FeWO$_{4}$ (Pbcn) was studied in r2SCAN+U, where its energy above the convex hull equals 41 meV per atom and its volumetric mass density equals 7.39 g/cm^3. As measured, FeWO4 (ferberite, P2/c) has a density of 7.549 g/cm³ (X-ray).
Mg7Ga3 (C2/m) was studied in r²SCAN, where its interband imaginary permittivity ε″ at 0.5 eV equals 126, its interband imaginary permittivity ε″ at 0.75 eV equals 75, its interband imaginary permittivity ε″ at 1 eV equals 51, its interband imaginary permittivity ε″ at 1.25 eV equals 50, its interband imaginary permittivity ε″ at 1.5 eV equals 38 and its interband imaginary permittivity ε″ at 2 eV equals 27.
Sc5Pd6Cu (Immm) was studied in r²SCAN, where its electronic density of states at the Fermi level N(E$_{F}$) equals 0.60 per eV per atom.
Within r²SCAN, Ba$_{2}$Sc$_{2}$(B$_{2}$O$_{5}$)(BO$_{3}$)$_{2}$ (C2/c) is found to have a shear modulus G of 38.4 GPa, a Young's modulus of 102 GPa, a Poisson ratio of 0.33, a volumetric mass density of 4.14 g/cm^3, a B of 96.9 GPa and an A$_{U}$ of 2.5.
Mo$_{3}$RhN (Pm$\bar{3}$m) was studied in r²SCAN, where its formation energy equals -0.2 eV per atom.
LaZnSi (I$\bar{4}$m2) was studied in r²SCAN, where its ρλ along the worst axis equals 25.5 ×10⁻¹⁶ Ω m² and its spin polarization of the current equals 1 %.
Within r2SCAN+SOC, C$_{8}$H$_{5}$ClN$_{4}$ (P$\bar{1}$) is found to have a SOC-induced valence-band spin splitting of 0.00 meV, a spin-splitting parameter α of the valence band of 0.00 eV Å, a magnitude of the conduction-band spin splitting of 0.00 meV and a conduction band spin splitting parameter α$_{c}$ of 0.00 eV Å.
Within r2SCAN+rVV10, the 121Sb Mössbauer spectrum of Sb2Se (P2/m) is found to have a mean isomer shift δ with respect to InSb of -3.75 mm/s.